DFT results

amorphous InGaZnO4 with 6.9 OH per nm², In atom (in C5H8InO3; bonded to 3 O, and to 2 O of the surface) of the adsorbed product of the step O-In(acac)2* + H2O → O-In(OH)(acac)* + Hacac (earlier: In(acac)3 binds at O-H and loses acac as Hacac), coverage 0.86 per nm² / r2SCAN ΔSCF on r2SCAN+rVV10 geometries (remark: its lab check passed, but had no case like this; one small patch, and a learned potential made the glass; the surface is metastable, as it has a lower form; the product may have lower forms) / core-level In 3d5/2 binding-energy shift (relative to the substrate's own line): 0.66 eV / initial-state part of the In 3d5/2 shift (relative to the substrate's own line): 0.19 eV / final-state (screening) part of the In 3d5/2 shift (relative to the substrate's own line): 0.47 eV
ZnO (wurtzite), Sn content 4.17% of cation sites, compensating cation vacancies 4.17% of cation sites, stress-free, Zn44Sn2O48 SQS supercell, one configuration / r2SCAN+rVV10 (remark: this method missed its lab check) / optical permittivity perpendicular to c: 4.43 / optical permittivity along c: 4.47
benzene adsorbed on α-cristobalite SiO2(101) with 2.4 OSiMe3 and 2.4 OH per nm², molecularly adsorbed at 0.61 per nm² / r2SCAN+rVV10 (remark: one of several forms of this termination) / net Bader charge on the adsorbate: 0.01 e / vacuum level shift on adsorption: 0.01 eV
non-crystalline AlN, reaction Al-N + H2O → Al-OH + H-N of one molecule with one Al-N bond, at one 1.86 Å bond chosen for a low-lying TS, where the attacked Al has 4 N neighbors and the leaving N has 4 Al, at 86°, 107° and 162° to the bond / PBE0-D3(BJ) on r2SCAN+rVV10 geometries (remark: a learned potential made the glass; the molecule falls apart with no barrier; the attacked bond doesn't fully break) / calculated gap of the cell at Γ (in the product): 4.29 eV
oxygen vacancy near the a-HfO2/a-InGaZnO4 interface, 2.4 Å into the amorphous InGaZnO4 from interface 1, total charge +1, reaction: H in the O vacancy → the vacancy + H on a nearby anion / r2SCAN + harmonic transition-state theory (remark: one path at one site in one model; only H's modes are counted; no tunnelling; not checked against measurements) / kinetic isotope effect on the forward rate, hydrogen over deuterium (at 125 °C): 1.8 / kinetic isotope effect on the forward rate, hydrogen over deuterium (at 400 °C): 1.6
hydroxylated HfO2 (monoclinic) (-111), 2.3 terminal + 2.3 bridging OH/nm^2, reaction O-H* + HfCp2Cl2 → O-Hf(C5H5)2Cl* + HCl (first ligand exchange), cell cross-section 1.31 nm² parallel to the surface / rev-vdW-DF2//r2SCAN+rVV10 (remark: r2SCAN+rVV10 missed its lab check on barriers; a higher saddle may lie on the way; a lower path may exist; no saddle was found; the reference surface relaxed to a lower form; the surface rearranged as it relaxed) / activation barrier (from the start of the path): 1.49 eV
2H-WSe2 (monolayer, free-standing), defect: V_W / HSE06 (remark: a charge is only barely stable) / highest stable charge: 1 e / lowest stable charge: -2 e
C-substituted HfO2 (monoclinic, P21/c) with a C cation fraction of 3.12%, stress-free, Hf31CO64 SQS supercell, one configuration / LDA (remark: not checked against measurements) / energy relative to the polar Pca21 phase: -50.6 meV per formula unit
the gas-phase dissociation HfFCl⁻ → HfCl + F⁻ / ωB97M-V//ωB97X-D3(BJ) (remark: not checked against measurements) / dissociation energy at 0 K: 4.58 eV
W(CH3)Br adsorbed on the W (110) facet / optB88-vdW//rev-vdW-DF2 (remark: the same calculation in rev-vdW-DF2 missed its lab check) / formation energy (against W(s), HBr(g), CH4(g) and H2(g)): -1.23 eV
AlH2Cl on the mixed aluminum/nickel-terminated NiAl (110) surface / optB88-vdW//rev-vdW-DF2 (remark: the same calculation in rev-vdW-DF2 missed its lab check on binding energies) / harmonic free energy of adsorption at 10 Pa (200 °C): -0.60 eV / harmonic free energy of adsorption at 10 Pa (300 °C): -0.35 eV / harmonic free energy of adsorption at 10 Pa (400 °C): -0.10 eV
oxygen vacancy near the a-HfO2/a-Al2O3 interface, within a-HfO2, 5.2 Å beyond interface 2, first shell of 4 Hf / TASK (remark: one site in one model; a lower structure may be missing; the same calculation in HSE06 missed its lab check) / transition level above valence band of amorphous HfO2 (+2/0): 3.44 eV
gas-phase reaction Co2(CO)8 → 2 Co(CO)4 / a collision-limit estimate on ωB97M-V//PBE0-D3(BJ) (remark: not checked against measurements; unsure, as CCSD(T) disagrees; the dimer is a loose pair; at the collision or kT/h limit) / log10 of an upper bound on the high-pressure rate constant in s⁻¹ (200 °C): 13.0 / log10 of an upper bound on the high-pressure rate constant in s⁻¹ (300 °C): 13.1 / log10 of an upper bound on the high-pressure rate constant in s⁻¹ (400 °C): 13.1
one Ar atom on free-standing monolayer 1H-MoS2 with one Mo vacancy / rev-vdW-DF2 on r2SCAN+rVV10 geometries (remark: r2SCAN+rVV10 missed its lab check on the few such cases measured) / adsorption energy (in its physisorption well, negative if bound): -0.086 eV
polar orthorhombic (Pca21) ZrO2 with S on 3.12% of the anion sites, at zero stress, Zr32O62S2 supercell without domain walls, tensor axes: 1 long axis, 3 along P (P = 0 in fluorite) / PBEsol (remark: not checked against measurements) / elastic constant C11: 356 GPa / elastic constant C22: 341 GPa / elastic constant C33: 326 GPa / elastic constant C23: 121 GPa / elastic constant C13: 108 GPa / elastic constant C12: 154 GPa
RuOF2* → RuOF* + F* on Ru(0001) / rev-vdW-DF2 / Ru-F distance in the transition state (breaking bond): 2.99 Å / magnitude of the transition state's imaginary frequency (rigid slab): 74 cm-1 / net Bader charge on the adsorbate in the transition state: -1.17 e / zero-point correction to the forward barrier: -0.02 eV